compound; space group; system; method; remark; surface energy γ [J/m²]
Au4Pd3Sc2; C2/m; (100) surface, d_slab = 8.6 Å; BLYP; doubtful: it includes the strain energy of another functional's geometry; 1.22
hafnium germanate; P-421m; (100) surface, d_slab = 6.9 Å; rSCAN; doubtful: it includes the strain energy of another functional's geometry; 1.35
InCuAu2; I4/mmm; (100) surface, d_slab = 8.3 Å; BEEF-vdW; doubtful: it includes the strain energy of another functional's geometry; 0.69
Al3CuPd2; P-3m1; (11-20) surface, d_slab = 8.5 Å; DFT (PBEsol); -; 1.36
HfTi4N5; Immm; (010) surface, 4.3 Å film; PET-OMat-S (machine-learned potential); -; 1.20
ZnMg2O3; P4/nmm; (100) surface, d_slab = 9.0 Å; r2SCAN meta-GGA; -; 2.22
Ga4BAs3Sb2; R3m; (11-20) surface, d_slab = 6.0 Å; HSE06 hybrid DFT; doubtful: it includes the strain energy of another functional's geometry; 0.67
titanium(II) selenide; Pnma; (110) surface, d_slab = 4.5 Å; PET-OMat-S (machine-learned potential); -; 0.92